Simulation summary

r²SCAN gives In₃GaN₃Sb (space group Pmm2) a ρ_calc of 6.758 g/cm3, a mean NN distance of 2.193 Å, a cell parameter a of 3.432 Å, a b-axis lattice constant of 8.134 Å, a unit-cell parameter c of 5.088 Å and a ⟨d⟩ from the N site to its 4 NNs of 2.158 Å.

When LaPt2Ge2 (I4/mmm) is measured, a = 4.412, c = 9.923 Å (CeAl2Ga2 type). r²SCAN gives LaPt₂Ge₂ (space group I4/mmm) a ρ_calc of 11.38 g/cm3, a mean NN distance of 2.694 Å, a cell parameter a of 4.428 Å, a unit-cell parameter c of 10.03 Å and a ⟨d⟩ from the Pt site to its 4 NNs of 2.531 Å.

r²SCAN gives HfZr₂SiO₈ (space group P-42m) a ρ_calc of 6.792 g/cm3, a mean NN distance of 1.897 Å, a cell parameter a of 5.021 Å, a unit-cell parameter c of 5.014 Å and a ⟨d⟩ from the Si site to its 4 NNs of 1.671 Å.

r²SCAN gives Mg₂Cd₂Zn₂Te₅S (space group C2) a ρ_calc of 4.874 g/cm3, a mean NN distance of 2.621 Å, a cell parameter a of 6.243 Å, a b-axis lattice constant of 18.80 Å, a unit-cell parameter c of 6.238 Å and a cell angle beta (conventional cell) of 90.36 degrees.

Experiment gives LiN3 (C2/m) a density of 1.83 g/cm³ (298 K). HSE06 gives LiN₃ (space group R-3m) a ρ_calc of 1.820 g/cm3, a mean NN distance of 1.441 Å, a cell parameter a of 3.292 Å, a unit-cell parameter c of 14.28 Å and a ⟨d⟩ from the Li site to its 6 NNs of 2.253 Å.

r²SCAN predicts that Ag4SiGeTe6 (space group Cm) has a ρ_calc of 5.798 g/cm3, a mean NN distance of 2.624 Å, a cell parameter a of 7.774 Å, a b-axis lattice constant of 13.16 Å, a unit-cell parameter c of 7.772 Å and a cell angle beta (conventional cell) of 110.8 degrees.

r²SCAN gives Zr₄C₂AsSe (space group P-6m2) a ρ_calc of 6.831 g/cm3, a mean NN distance of 2.458 Å, a cell parameter a of 3.480 Å, a unit-cell parameter c of 12.58 Å and a ⟨d⟩ from the Zr site to its 3 NNs of 2.357 Å.

r²SCAN gives SrPt₂Cd₃ (space group P6/mmm) a ρ_calc of 10.24 g/cm3, a mean NN distance of 2.887 Å, a cell parameter a of 5.876 Å, a unit-cell parameter c of 4.418 Å and a ⟨d⟩ from the Cd site to its 8 NNs of 2.862 Å.

r²SCAN gives NbRu₃ (space group Pmm2) a ρ_calc of 11.32 g/cm3, a mean NN distance of 2.683 Å, a cell parameter a of 2.834 Å, a b-axis lattice constant of 4.368 Å, a unit-cell parameter c of 4.695 Å and a ⟨d⟩ from the Nb site to its 12 NNs of 2.745 Å.

r²SCAN gives Nb₅Pt (space group Cmmm) a ρ_calc of 10.48 g/cm3, a mean NN distance of 2.793 Å, a cell parameter a of 4.626 Å, a b-axis lattice constant of 13.54 Å, a unit-cell parameter c of 3.335 Å and an average distance from the Nb site to its first coordination shell of 2.994 Å.

PBEsol gives Ag₂SnSb (space group R-3m) a ρ_calc of 8.476 g/cm3, a mean NN distance of 2.887 Å, a cell parameter a of 4.495 Å, a unit-cell parameter c of 15.32 Å and a ⟨d⟩ from the Ag site to its 6 NNs of 2.892 Å.

r²SCAN predicts that SnPbAuBr₇ (space group P1) has a ρ_calc of 5.474 g/cm3, a mean NN distance of 2.674 Å, a cell parameter a of 4.415 Å, a b-axis lattice constant of 6.960 Å, a unit-cell parameter c of 11.58 Å and an average distance from the Br site to its first coordination shell of 2.999 Å.

PBEsol gives CaMgTl₂Br₆ (space group R-3) a ρ_calc of 5.085 g/cm3, a mean NN distance of 2.803 Å, a cell parameter a of 7.682 Å, a unit-cell parameter c of 18.26 Å and an average distance between Br and its 2 nearest neighbours of 2.755 Å.

As measured, unstrained Cr3Si (A15, Pm-3n) has a density of 6.52 g/cm³ (pycnometric). r²SCAN predicts that Cr3Si (space group Pm-3n) (-2.4% biaxial strain in the (110) plane) has a ρ_calc of 7.023 g/cm3, a mean NN distance of 2.274 Å, a minimum first-shell distance around Si of 2.455 Å, a distance from silicon to the furthest atom in its first coordination sphere of 2.531 Å and a lattice strain perpendicular to the (110) planes of 1.644 %.

PBEsol gives MgSn5 (space group Cmmm) a ρ_calc of 6.713 g/cm3, a mean NN distance of 3.247 Å, a cell parameter a of 4.628 Å, a b-axis lattice constant of 14.50 Å, a unit-cell parameter c of 4.555 Å and a ⟨d⟩ from the Mg site to its 12 NNs of 3.282 Å.

Measurements on TiS2 (P-3m1) find a density of 3.21 g/cm³ (polycrystal). r²SCAN predicts that TiS₂ (space group Pbca) has a ρ_calc of 3.574 g/cm3, a mean NN distance of 2.370 Å, a cell parameter a of 5.878 Å, a b-axis lattice constant of 11.63 Å, a unit-cell parameter c of 6.091 Å and a ⟨d⟩ from the Ti site to its 7 NNs of 2.505 Å.

r²SCAN gives KLiO₂ (space group P6₃/mmc) a ρ_calc of 2.543 g/cm3, a mean NN distance of 1.942 Å, a cell parameter a of 3.403 Å, a unit-cell parameter c of 10.16 Å and a ⟨d⟩ from the K site to its 6 NNs of 2.657 Å.

r²SCAN predicts that TaNi₂B₂ (space group I4/mmm) has a ρ_calc of 11.10 g/cm3, a mean NN distance of 2.044 Å, a cell parameter a of 3.315 Å, a unit-cell parameter c of 8.711 Å and a ⟨d⟩ from the Ta site to its 16 NNs of 2.620 Å.

r²SCAN predicts that Sr2Sc2Si2O (space group I4/mmm) has a ρ_calc of 3.555 g/cm3, a mean NN distance of 2.563 Å, a cell parameter a of 4.397 Å, a unit-cell parameter c of 16.30 Å and an average distance from the Sr site to its first coordination shell of 2.772 Å.

r²SCAN gives Na₂CdSnSeS₃ (space group P1) a ρ_calc of 3.403 g/cm3, a mean NN distance of 2.528 Å, a cell parameter a of 6.497 Å, a b-axis lattice constant of 6.557 Å, a unit-cell parameter c of 6.891 Å and an average distance between S and its 4 nearest neighbours of 2.627 Å.

r²SCAN predicts that InAl₃Sb₄ (space group Cm) has a ρ_calc of 4.605 g/cm3, a mean NN distance of 2.686 Å, a cell parameter a of 14.70 Å, a b-axis lattice constant of 4.430 Å, a unit-cell parameter c of 7.679 Å and a cell angle beta (conventional cell) of 99.98 degrees.

r²SCAN gives RuRh₂Ag (space group P3m1) a ρ_calc of 11.85 g/cm3, a mean NN distance of 2.646 Å, a cell parameter a of 2.724 Å, a unit-cell parameter c of 9.050 Å and a ⟨d⟩ from the Rh site to its 12 NNs of 2.716 Å.

PBEsol gives Ga₂Al₃Sb₅ (space group Cm) a ρ_calc of 4.759 g/cm3, a mean NN distance of 2.653 Å, a cell parameter a of 14.40 Å, a b-axis lattice constant of 4.344 Å, a unit-cell parameter c of 10.63 Å and a cell angle beta (conventional cell) of 119.5 degrees.

r²SCAN gives Tl₂CdSnTe₄ (space group I-42m) a ρ_calc of 5.615 g/cm3, a mean NN distance of 2.930 Å, a cell parameter a of 6.394 Å, a unit-cell parameter c of 16.64 Å and a ⟨d⟩ from the Tl site to its 4 NNs of 3.353 Å.

HSE06 predicts that Y₂ZnGeN₄ (space group I-4) has a ρ_calc of 5.335 g/cm3, a mean NN distance of 2.003 Å, a cell parameter a of 4.930 Å, a unit-cell parameter c of 9.522 Å and a ⟨d⟩ from the Y site to its 4 NNs of 2.247 Å.

r²SCAN predicts that La2CdCu (space group P4/mmm) has a ρ_calc of 6.959 g/cm3, a mean NN distance of 3.217 Å, a cell parameter a of 3.769 Å, a unit-cell parameter c of 7.622 Å and a ⟨d⟩ from the Cd site to its 14 NNs of 3.569 Å.

r²SCAN gives BaHf₂As₂ (space group I4/mmm) a ρ_calc of 8.227 g/cm3, a mean NN distance of 2.884 Å, a cell parameter a of 4.315 Å, a unit-cell parameter c of 13.96 Å and a ⟨d⟩ from the Hf site to its 4 NNs of 2.713 Å.

r²SCAN predicts that Pt4Pd6LiAu (space group I4/mmm) has a ρ_calc of 14.95 g/cm3, a mean NN distance of 2.761 Å, a cell parameter a of 3.909 Å, a unit-cell parameter c of 23.59 Å and a ⟨d⟩ from the Au site to its 12 NNs of 2.770 Å.

r²SCAN+D3(BJ) gives MgVI₃Br (space group C2/m) a ρ_calc of 4.655 g/cm3, a mean NN distance of 2.780 Å, a cell parameter a of 13.57 Å, a b-axis lattice constant of 8.077 Å, a unit-cell parameter c of 9.633 Å and a cell angle beta (conventional cell) of 133.6 degrees.

r²SCAN gives Sn2C3 (space group I-4m2) a ρ_calc of 6.511 g/cm3, a mean NN distance of 2.066 Å, a cell parameter a of 3.376 Å, a unit-cell parameter c of 24.48 Å and a ⟨d⟩ from the Sn site to its 4 NNs of 2.141 Å.

r²SCAN predicts that RbNbO₃ (space group R3m) has a ρ_calc of 5.481 g/cm3, a mean NN distance of 2.067 Å, a cell parameter a of 5.778 Å, a unit-cell parameter c of 7.116 Å and a ⟨d⟩ from the Rb site to its 12 NNs of 2.897 Å.

r²SCAN gives Zn₂AsN₃ (space group Cmc2₁) a ρ_calc of 5.969 g/cm3, a mean NN distance of 1.858 Å, a cell parameter a of 9.595 Å, a b-axis lattice constant of 5.575 Å, a unit-cell parameter c of 5.154 Å and an average distance between As and its 4 nearest neighbours of 1.810 Å.